DFT results

phonons at Γ and the response to a field (r2SCAN+rVV10) run on SbSe (P21/m), temperature: 600, bands: hse06, carriers: electrons, doping: 19 finished: static dielectric constant used in AMSET = 103.6, effective POP energy = 17 meV
phonons at Γ and the response to a field (r2SCAN) run on Cs2Zn3Se4 (Ibam), temperature: 900, bands: hse06, carriers: electrons, doping: 19 finished: static dielectric constant used in AMSET = 9.5, effective POP energy = 18 meV
phonons at Γ and the response to a field (r2SCAN) run on MgZn2As2 (P-3m1), temperature: 300, bands: hse06, carriers: electrons, doping: 19 finished: static dielectric constant used in AMSET = 28.5, effective POP energy = 30 meV
phonons at Γ and the response to a field (r2SCAN+rVV10) run on PtSiS (P213), temperature: 900, bands: hse06, carriers: holes, doping: 19 finished: static dielectric constant used in AMSET = 18.3, effective POP energy = 47 meV
phonons at Γ and the response to a field (r2SCAN+rVV10) run on Sn2GeTe3 (P3m1), temperature: 600, bands: hse06, carriers: electrons, doping: 19 finished: static dielectric constant used in AMSET = 213.1, effective POP energy = 16 meV
phonons at Γ and the response to a field (r2SCAN) run on alpha-Ga2O3 (R-3c), temperature: 300, bands: hse06, carriers: electrons, doping: 19 finished: static dielectric constant used in AMSET = 14.2, effective POP energy = 79 meV
phonons at Γ and the response to a field (r2SCAN) run on half-Heusler LuNiBi (F-43m), temperature: 300, bands: hse06, carriers: holes, doping: 19 finished: static dielectric constant used in AMSET = 24.2, effective POP energy = 22 meV
phonons at Γ and the response to a field (r2SCAN+U) run on tungstic oxide (P21/c), temperature: 900, bands: hse06, carriers: electrons, doping: 19 finished: static dielectric constant used in AMSET = 40.7, effective POP energy = 85 meV